DFT results

At the r2SCAN+rVV10 level, an N atom (bonded to O, and to Ta of the surface) of intact adsorbed NO on distorted cubic TaN(100) without adsorbates (adsorbate coverage of 0.65 per nm²) (remark: the thin slab distorts; the surface is metastable, as it has a lower form; a bond of the surface opens) shows a N-O bond distance of 1.36 Å, a d(N–Ta_surf) of 1.83 Å and a vertical distance above the highest heavy atom of the adsorbate-free surface of 1.4 Å.